DFT results

## As1 Mn1 S1 [Pnma]
DFT (PBE) results
remark: not the ground state
density ρ: 4.279 g/cc
mean nearest-neighbour (NN) spacing: 2.396 angstrom
a-axis length: 9.683 angstrom
length of lattice vector b: 3.759 angstrom
cell length c: 6.905 angstrom
⟨dNN⟩ (Mn site, 4-fold coordination): 2.398 angstrom

## N1 Sc1 Zr3 [Cmcm]
DFT (PBE) results
density ρ: 5.715 g/cc
mean nearest-neighbour (NN) spacing: 2.397 angstrom
a-axis length: 3.250 angstrom
length of lattice vector b: 12.38 angstrom
cell length c: 9.612 angstrom
⟨dNN⟩ (Sc site, 8-fold coordination): 3.178 angstrom

## As1 B3 Bi1 Sb1 [P3m1]
DFT (PBEsol) results
density ρ: 7.037 g/cc
mean nearest-neighbour (NN) spacing: 2.176 angstrom
a-axis length: 3.652 angstrom
cell length c: 8.953 angstrom
⟨dNN⟩ (Bi site, 4-fold coordination): 2.300 angstrom

## Pb2GeSn [P3m1]
DFT (PBE) results
density ρ: 6.935 g/cc
mean nearest-neighbour (NN) spacing: 2.839 angstrom
a-axis length: 4.613 angstrom
⟨dNN⟩ (Pb site, 4-fold coordination): 2.975 angstrom

## ordered Sc₀.₈₇₅Al₀.₁₂₅N [R3̄m]
DFT (PBE) results
density ρ: 4.223 g/cc
mean nearest-neighbour (NN) spacing: 2.228 angstrom
a-axis length: 3.162 angstrom
cell length c: 61.80 angstrom
⟨dNN⟩ (Al site, 6-fold coordination): 2.147 angstrom

## C1 Se6 Sn2 [C222]
DFT (PBE) results
density ρ: 3.800 g/cc
mean nearest-neighbour (NN) spacing: 2.270 angstrom
a-axis length: 6.608 angstrom
length of lattice vector b: 13.11 angstrom
cell length c: 7.298 angstrom
average distance from the Se site to its first coordination shell: 2.302 angstrom

## Nb (niobium) [Im3̄m]
DFT-LDA results
density ρ: 9.018 g/cc
mean nearest-neighbour (NN) spacing: 2.812 angstrom
a-axis length: 3.246 angstrom
⟨dNN⟩ (Nb site, 8-fold coordination): 2.812 angstrom
observed: density 8.6 g/cm³ (bcc, 293 K), a = 3.3 Å (bcc, 293 K)

## Na2HfMoO6 [R3]
DFT (PBEsol) results
density ρ: 5.774 g/cc
mean nearest-neighbour (NN) spacing: 2.020 angstrom
a-axis length: 5.514 angstrom
cell length c: 13.64 angstrom
⟨dNN⟩ (Hf site, 3-fold coordination): 2.032 angstrom